First-principles data

When CH3CCH adsorbed at the Ni-terminated (100) face of δ-Ni2Si, with axes b < a < c is calculated with rev-vdW-DF2, the shortest C–Si bond length between adsorbate and surface is 1.99 Å, the shortest C–Ni bond length between adsorbate and surface is 2.03 Å, the intramolecular C–H bond length of the adsorbed species is 1.10 Å and the longest carbon-carbon bond length in the adsorbate is 1.51 Å.

We ran r2SCAN+rVV10 on CO2 adsorbed on bare Si(100), with buckled dimers (p(2×2)) (coverage 0.85 per nm², intact) and found that its shortest bond from adsorbate C to surface Si is 1.99 Å, its shortest bond from adsorbate O to surface Si is 1.73 Å and its largest adsorption-induced change in C-O bond length is 0.224 Å.